Computed values

PET-OMAD-S (machine-learned potential) predicts that Mg2Sc2Pt3 (R-3m) has a min. optical phonon freq. at Γ (imag. as negative) of 68.62 cm-1.
rVV10 predicts that C8H12N4 (P-1) (at 0.5 GPa) has a min. optical phonon freq. at Γ (imag. as negative) of 79.78 cm-1.
PBEsol gives Fr3HBr2 (P-3m1) a min. optical phonon freq. at Γ (imag. as negative) of 26.66 cm-1, an ε∞ (isotropic average) of 2.985, an orientationally averaged refractive index in the long-wavelength limit of 1.728 and an extraordinary minus ordinary refractive index of 0.010.
MACE-MPA-0 (machine-learned potential) predicts that CsNaCd2P2 (P4mm, no. 99) has a min. optical phonon freq. at Γ (imag. as negative) of 43.45 cm-1.
MACE-MPA-0 (machine-learned potential) predicts that La2Sc3Ga2N7 (I4mm, no. 107) has a min. optical phonon freq. at Γ (imag. as negative) of -229.1 cm-1.
HSE06 gives TiAl8 (I4/mmm) a min. optical phonon freq. at Γ (imag. as negative) of 120.6 cm-1.
PBEsol gives NiSiP2 (P-4m2, no. 115) a min. optical phonon freq. at Γ (imag. as negative) of 136.1 cm-1.
HSE06 predicts that NbIr4Al (F-43m) has a min. optical phonon freq. at Γ (imag. as negative) of -135.7 cm-1.
PET-MAD-S 1.6 (machine-learned potential) predicts that La2Rh3Hg (R-3m, no. 166) has a min. optical phonon freq. at Γ (imag. as negative) of 44.84 cm-1.
PET-OMat-S (machine-learned potential) gives Ca5Cd (C2/m, no. 12) a min. optical phonon freq. at Γ (imag. as negative) of 42.03 cm-1.
SevenNet-0 (machine-learned potential) predicts that Sc2InN (R-3m, no. 166) has a min. optical phonon freq. at Γ (imag. as negative) of 79.34 cm-1.
PBEsol+D3(BJ) predicts that PbZn3S2Se2 (Cmm2, no. 35) (remark: doubtful: it relaxed to a cell whose proportions differ from the given one's by over 8%) has a min. optical phonon freq. at Γ (imag. as negative) of 37.26 cm-1.
MEAM (force field) gives CsCl-type CuZr (+4.5% uniaxial strain along [111]) a min. optical phonon freq. at Γ (imag. as negative) of 150.6 cm-1.
PBEsol gives PtZr3S6Se2 (R-3m, no. 166) a min. optical phonon freq. at Γ (imag. as negative) of -121.2 cm-1.
SevenNet-l3i5 (machine-learned potential) gives Cd3LaZr2 (P4/mmm) (remark: doubtful: it relaxed to a cell whose proportions differ from the given one's by over 8%) a min. optical phonon freq. at Γ (imag. as negative) of 50.21 cm-1.
MACE-MPA-0 (machine-learned potential) gives LaNi2SiN (Cmcm, no. 63) a min. optical phonon freq. at Γ (imag. as negative) of 69.61 cm-1.